an O vacancy with added N near the interface of amorphous Al2O3 on amorphous InGa3Zn2O8, 0.8 Å into the amorphous InGa3Zn2O8 from interface 2; TASK (remark: one site in one model; a metastable level in HSE06; the glass itself may hold the carrier; the passivant doesn't stay bonded at the defect; includes a wider rearrangement of the stack; an unsure charge correction; the same calculation in HSE06 missed its lab check); ε(+4/+3) − E_VBM, a-InGa₃Zn₂O₈ 2.12 eV
In replacing Hf near the interface of an amorphous HfO₂ layer on amorphous InGa₃Zn₂O₈, at a depth of 1.8 Å in amorphous HfO₂ from interface 1, 6-fold coordinated by O; HISS (remark: one site in one model; involves a charge at which the stack's own anions bond to each other; the same calculation in HSE06 missed its lab check); ε(+1/-1) − E_VBM, a-InGa₃Zn₂O₈ 2.31 eV